* ordered PdSn₀.₅Ge₀.₅ (space group Pmn2₁, No. 31): rVV10 volume per atom 19 Å3/atom
* PtWO4 (space group P2/c): PBEsol calculated energy band gap 0.0 eV